First-principles data

* bixbyite indium(III) oxide in Ia3̄, substitutional Mg impurity at the In site adjacent to a substitutional Mg impurity at the In site, charge -1, spin 1/2, on the In site with 6 O at a mean 2.18 Å and the In site with 6 O at a mean 2.19 Å, about C1 symmetry, nucleus: In with 6 O at 2.14 to 2.24 Å, 4.69 Å from the atom with the most spin: PBEsol on HSE06 geometries (remark: this charge is never the stable one; the isotropic part lacks core polarization) isotropic hyperfine coupling constant a_iso for ¹¹⁵In -58.0 MHz, ¹¹⁵In dipolar hyperfine coupling T (A∥ = A_iso + 2T) 4.16 MHz
* 4H-SiC in P63mc, Al on Si's site next to interstitial O, 4H polytype, charge +1, Cs symmetry, local vibrational mode: the 2nd highest of 4, mostly of atoms other than the defect's O and Al: RPBE at r²SCAN's lattice (remark: may lie within the host's longitudinal optical band) harm. freq. 975 cm^-1
* the aqueous cleavage of the Ge-Ge bond of Ge(OH)-Ge at a corner of a ten-atom cage cut from germanium and capped with H, as on a (111) face (a cluster model of germanium) by HF, 3 further explicit waters, etchant at 1 mol/L, associative path: ωB97M-V/SMD//B3LYP-D4 (remark: this method missed its lab check; the change with temperature is unreliable; rough, as its top isn't a saddle; ωB97M-V's barriers for Ge and SiGe are far above those from measured etch rates) ΔG‡(80 °C, largest rise from reactants or any earlier minimum) 140.1 kJ mol⁻¹, common logarithm of the transition-state theory (TST) rate per bond per second in 1 molar etchant at 80 °C -7.9
* beta-gallium(III) oxide, substitutional Sn impurity at the Ga site adjacent to a substitutional Be impurity at the Ga site, lowest-energy structure taken separately for each charge: r2SCAN (remark: not checked against measurements) donor level (0/+) above Ev 0.04 eV, dε(+1/0)/dP, referenced to the VBM -3 meV/GPa, pressure coefficient of the depth of the (+1/0) charge transition level below the conduction band edge 48 meV/GPa
* zinc-blende GaAs in F-43m, Ga on As's site next to N on As's site, charge 0, spin 1, about Cs symmetry, nucleus: Ga with 3 As at 2.46 to 2.47 Å and 1 Ga at 2.48 Å, 2.48 Å from the atom with the most spin: PBEsol on HSE06 geometries (remark: the ground state is unsure; the isotropic part lacks core polarization) isotropic hyperfine parameter a(⁶⁹Ga) 79.9 MHz, ⁶⁹Ga anisotropic hyperfine parameter b (A∥ = a + 2b) 8.96 MHz
* amorphous Ga-Zn oxide (Ga:Zn = 2:1), O atom (bonded to 2 Ga and 2 Zn; 3.29 Å from the defect) at an O vacancy holding two H (charge +2; as one H on metal and a hydroxyl; the missing O was bonded to 2 Ga and 2 Zn; nearest metals Ga at 1.7 Å, Ga at 2.3 Å, Zn at 2.4 Å, Zn at 2.5 Å and Ga at 3.5 Å): r2SCAN (remark: such values missed their lab check; a learned potential made the glass) ¹⁷O QCC (C_Q) -2.39 MHz, η (EFG) 0.56
* SiO₂/Si₀.₅Ge₀.₅(001) interface with the Si₀.₅Ge₀.₅ strained to Si, Si dangling bond (backed by two Si and one Ge, a centre of the Pb family) with added F near the interface, d_int = 0.9 Å (in Si₀.₅Ge₀.₅, from interface #1): HSE06 (remark: one site in one model) total spin moment in charge state 0 0.00 μB, nearest-neighbor distance of the F atom, to Si, charge state 0 1.612 Å, IAO charge of the F atom, charge state 0 -0.54 e
* SiO2 in P3121, (01-11) surface, α-quartz structure, 16.7 Å slab, with a stepped cut in a cell of 7.31 × 9.83 Å at 110°, on one of the slab's two faces, for the Si atom 1.26 Å below the outermost atom: r2SCAN (remark: the slab may have begun to change phase, so it may depend on the thickness; the clean faces are a reconstruction, which may need heat to form; may depend on the slab's thickness; the indices depend on the axes' setting, which may be turned 180° about c from the usual one) Bader charge 3.23 e, shortest Si-O interatomic distance 1.611 Å
* rhombohedral LAO, substitutional Zr impurity at the La site: r²SCAN with HSE06 band edges (remark: less sure for a partly filled d or f shell; r2SCAN misplaces the host's 4f levels; the host's gap may be too narrow; this method missed its lab check) donor level (0/+) above Ev 4.45 eV, donor ionization energy (0/+) 0.87 eV
* diamond-cubic Ge in Fd-3m, As on Ge's site next to interstitial H, at the measured lattice, charge 0, C3v symmetry, local vibrational mode: the 2nd highest of 2, a bend or wag of H across its bond to Ge, 2-fold degenerate: r2SCAN (remark: the cell may be too small) proportion of the vibrational mode's kinetic energy localised on the hydrogen of the defect 0.99
* monoclinic HfO₂(010) sandwiched between Mo(110) electrodes, added O atom (bonded to 2 Hf at 2.10 to 2.29 Å and 3 Mo at 2.19 to 2.27 Å; 1.5 Å outside the electrode's outer plane) at interstitial O (1.5 Å outside the electrode's outer plane) in a stack: r²SCAN ΔSCF (remark: atoms' shifts narrowly missed their lab check; one small model of the interface; the shift's zero is unsure by a few tenths of an eV) ΔBE(O 1s) vs. the defect-free m-HfO₂(010) mean at 3–5.5 Å from the metal 0.26 eV
* bare (111)-oriented palladium surface, Cl atom (bonded to Mo, and to Pd of the surface; one of 2 alike) of intact adsorbed MoO2Cl2, coverage 0.95 × 10¹⁴ cm⁻²: PBEsol ΔSCF on r²SCAN+rVV10 geometries (remark: its lab check passed, but had no case like this; at best metastable, as a reacted form is lower) Cl 2p3/2 BE (vs. EF, one-point calibration to experiment) 198.26 eV